Simulation summary

Task: estimate the harmonic transition-state theory on r²SCAN+rVV10//rev-vdW-DF2 result for the elementary step CH3CH2I* → CH3CHI* + H* on CO-covered Ru(0001) with 9.8 preadsorbed CO per nm² (surface cell area 1.02 nm²) (remark: the same calculation in rev-vdW-DF2 missed its lab check on clean surfaces' barriers; any barrier to entering the layer is left out; further bonds break past the saddle).
Answer: decadic logarithm of the reactive sticking coefficient at 300 °C in the absence of blocking by the layer -0.8

Q: What does harmonic transition-state theory on r²SCAN+rVV10//rev-vdW-DF2 give for the reaction Rh(EtCp)(cod)* → Rh(cyclo[C(CHCH3)CHCHCHCH])(cod)* + H* on Rh(111) precovered with 5.7 NH per nm² (1.57 nm² cell, cod: 1,5-cyclooctadiene) (remark: the same calculation in rev-vdW-DF2 missed its lab check on clean surfaces' barriers; any barrier to entering the layer is left out; the slab's lower magnetic state isn't used; may be too fast, as any rise to the separated fragments isn't counted)?
A: The decadic logarithm of the reactive sticking coefficient at 300 °C in the absence of blocking by the layer is -1.6.

Task: estimate the harmonic transition-state theory on RPBE//rev-vdW-DF2 result for the reaction Ni(CH2CHCH2)(Cp)* → Ni(CH2CHCH2)* + (Cp)* on Al/Ni-terminated NiAl(110) precovered with 3.0 (Cp) per nm² (surface cell area 1.64 nm²) (remark: the barrier may be too high, as the path starts above the reactants' lowest state; DFT didn't follow the whole path; may be too fast, as any rise to the separated fragments isn't counted).
Answer: decadic logarithm of the reactive sticking coefficient at 300 °C in the absence of blocking by the layer -36.2

Task: estimate the harmonic transition-state theory on RPBE//rev-vdW-DF2 result for the reaction CoCp(CO)2* → Co(cyclo[CCHCHCHCH])(CO)2* + H* on Co/Si-terminated CoSi(100) precovered with 14.1 Si per nm² (surface cell area 1.56 nm²) (remark: the barrier may be too high, as the path starts above the reactants' lowest state; the surface itself rearranges; may be too fast, as any rise to the separated fragments isn't counted).
Answer: reactive sticking coefficient at 300 °C (log10) -16.0

Q: What does harmonic transition-state theory on RPBE//rev-vdW-DF2 give for the reaction AlCl3* → AlCl2* + Cl* on Al-terminated θ-CuAl2(001) precovered with 2.2 dmap per nm² (1.83 nm² cell, dmap: 1-dimethylamino-2-propoxide) (remark: the layer rearranges into a higher form than its reference, and a lower one may exist; may be too fast, as any rise to the separated fragments isn't counted)?
A: The decadic logarithm of the reactive sticking coefficient at 300 °C in the absence of blocking by the layer is -7.7.

Task: estimate the harmonic transition-state theory on rev-vdW-DF2 result for the reaction Mo(C6H6)2* → Mo(cyclo[CCHCHCHCHCH])(C6H6)* + H* on Mo(321) precovered with 10.8 H per nm² (1.67 nm² cell) (remark: this method missed its lab check on clean surfaces' barriers; may be too fast, as any rise to the separated fragments isn't counted).
Answer: decadic logarithm of the reactive sticking coefficient at 300 °C in the absence of blocking by the layer 0.0

Task: estimate the harmonic transition-state theory on rev-vdW-DF2 result for the reaction MoF5* → MoF4* + F* on Si-terminated tetragonal MoSi2(112) precovered with 19.4 Mo per nm² (1.24 nm² cell) (remark: this method missed its lab check on clean surfaces' barriers; the surface itself rearranges; the barrier may be far too high, as the top wasn't joined to the reactant; no saddle, as the path falls straight to the products; may be too fast, as any rise to the separated fragments isn't counted; further bonds break past the saddle).
Answer: reactive sticking coefficient at 300 °C (log10) 0.0

Q: What does harmonic transition-state theory on RPBE//rev-vdW-DF2 give for the reaction SiCl4* → SiCl3* + Cl* on Si-terminated PtSi(011) (axes b < a < c) precovered with 5.7 Cl per nm² (1.58 nm² cell) (remark: the barrier may be too high, as the path starts above the reactants' lowest state; the saddle has no imaginary mode on a rigid slab; the layer rearranges into a higher form than its reference, and a lower one may exist; may be too fast, as any rise to the separated fragments isn't counted)?
A: The decadic logarithm of the reactive sticking coefficient at 300 °C in the absence of blocking by the layer is -36.0.